With r²SCAN (on a learned potential's structures, which DFT didn't relax again where its forces were small, with any size correction from that potential's own relaxations), we obtain for Cu₂Zr₂GeSi (I4mm) (ion: Cu, by: vacancy, directions: 1) a Cu vacancy migration barrier along the lowest-energy path of 1.15 eV.